Calculated properties

Calculations on Au2Ca5N4 (P4/ncc) (carriers: electrons) with HSE06 without spin-orbit coupling, at 300 K yield a m*_DOS (electrons, HSE06, no SOC) of 1.61 m₀.